First-principles data

formula	space group	functional	energy of formation [eV/atom]
KCa2PdH5	I4/mcm	DFT (r2SCAN)	-0.53